Simulation summary

Within PBEsol0, orthorhombic zirconium germanate (space group Cmmm, orthorhombic) (in the unit cell of TiGeO4) is found to have a theoretical band gap of 4.14 eV.

Within HSEsol, Ba4Ta2O9 (space group P63/m) (-2.4% biaxial strain in the (0001) plane) is found to have a theoretical band gap of 5.54 eV.

hexagonal Hf5 N6 Zr1 (space group P-6m2, hexagonal) (-2.4% (11-20) biaxial strain) was studied in GGA-PBE, where its theoretical band gap equals 0.00 eV.

Within PBE+D3(BJ), monoclinic S1 Sb2 Te2 (space group C2/m, monoclinic) (sheared by +2.25% between the [010] and [100] axes) is found to have a theoretical band gap of 0.00 eV.

Mg6SnP (space group Amm2) was studied in PW91, where its theoretical band gap equals 0.00 eV.

orthorhombic ordered ZnS0.5Se0.5 (space group Pmn21, orthorhombic) was studied in GGA-PBE, where its theoretical band gap equals 1.42 eV.

Within rev-vdW-DF2, trigonal Mo2 Sn1 Te6 (space group P-3m1, trigonal) is found to have a theoretical band gap of 0.00 eV.

orthorhombic Al1 As1 P1 Sc1 (space group Pmm2, orthorhombic) was studied in GGA-PBEsol, where its theoretical band gap equals 0.74 eV.